| Compound | System | Method | Remark | C_Q(⁷¹Ga) [MHz] |
|---|---|---|---|---|
| InGaZnO₄ (amorphous, low density, 5.24 g/cm³) | Ga atom (bonded to 5 O; 3.65 Å from the defect) at an O vacancy holding one H (charge -1; as H on metal; the missing O was bonded to 2 In and 2 Zn; nearest metals In at 1.7 Å, Zn at 1.8 Å, In at 2.1 Å, Zn at 2.3 Å and Ga at 3.4 Å) | LAK on r²SCAN geometries | such values missed their lab check; a learned potential made the glass; it may ionize in a larger cell; metals trap two of the electrons, and in HSE06 such forms are almost never as stable as charge +1 | 20.5 |